Computed values

| formula | space group | system | functional | remark | result |
|---|---|---|---|---|---|
| Co2AgAl4 | R-3m | (11-20) surface, 4.2 Å film | MACE-MPA-0 (machine-learned potential) | - | surface formation energy 1.44 J/m² |
| orthorhombic ordered Sr0.5Ca0.5Ag2GeS4 | P222 | - | HSEsol | - | 50th-percentile optical transition energy 6.351 eV |
| cubic BaTaO3 | Pm-3m | - | r2SCAN | - | mean atomic volume 13.7 Å³/atom |
| orthorhombic Mg5AuZn2 | Fmmm | - | HSE06 | - | mean density of states in a window of roughly ±0.4 eV centred on EF 0.270 states/eV per atom |
| stannite copper cadmium tin selenide | - | Sc(Sn), 1 in every 4 substituted | LDA | doubtful: it includes the strain energy of another functional's geometry | substitutional energy -2.26 eV |
| LiNbO3-type magnesium titanium trioxide | R3c | As(Ti), 1 in every 8 substituted | PBEsol | doubtful: two programs disagree under PBEsol | net spin magnetic moment per cell 0.481 μB |
| monoclinic Ca3Ga2P4 | C2/c | - | LDA | doubtful: it includes the strain energy of another functional's geometry | formation enthalpy -0.91 eV atom⁻¹ |
| orthorhombic MgHN(110) slab | Ama2 | thickness t = 3.5 Å | r2SCAN | - | ionisation energy 4.66 eV |
| tetragonal Ba2Ca2SbBiS | I4mm | - | HISS | - | calculated largest gap near EF 1.223 eV; calculated energy of the lowest unoccupied state relative to the highest occupied state 1.223 eV |
| orthorhombic Ti3Nb | Amm2 | - | r2SCAN | - | lattice parameter a 9.152 Å; b lattice parameter 3.154 Å; length of lattice vector c 4.826 Å; density ρ 5.638 g cm⁻³; average nearest-neighbor distance 2.804 Å; shortest nearest-neighbor distance 2.797 Å |
| triclinic Fe5Ni | P-1 | - | HSE06 | - | calculated bandgap 0.00 eV |
| tetragonal ordered SnAs0.8P0.2 | I4/mmm | - | PET-MAD-S 1.6 (machine-learned potential) | - | formation enthalpy -0.02 eV atom⁻¹ |